DFT results

hexagonal boron nitride, Al–C defect pair (AlB–CB), at the measured lattice, charge 0, spin 1/2, about C1 symmetry, nucleus: B with 3 N at 1.43 to 1.44 Å, 2.47 Å from the atom with the most spin by DFT-HSE06 (remark: in a test radical the isotropic part was over 25% off the all-electron value) → smallest-magnitude ¹¹B A-tensor principal component -0.62 MHz, boron-11 HFC principal value (second largest in magnitude) 1.56 MHz, largest-magnitude principal value of the ¹¹B hyperfine tensor 6.05 MHz, core polarisation term of the ¹¹B isotropic HFCC -3.28 MHz